Calculated properties

| Formula | Symmetry | Functional | Formation energy [eV/atom] |
|---|---|---|---|
| C7H3F2Sb | P21/m | r2SCAN+D4 | -0.16 |